DFT results

PBEsol ΔSCF on r²SCAN+rVV10 geometries gives a surface Ga atom (bonded to 3 O, and to N of the adsorbate; 1.6 Å below the adsorbate-free surface's top heavy atom) beside the adsorbed product of the step OH* + N2H4 → NHNH2* + H2O on (010) β-Ga2O3 hydroxylated to 5.8 bridging and 5.8 terminal OH/nm² (θ = 0.73 nm⁻²) (remark: its lab check passed, but had no case like this; its calibration, in a metal, may not carry over; the product may have lower forms) a BE(Ga 2p3/2) relative to E_vac of the surface prior to adsorption (single-line experimental calibration) of 1122.17 eV.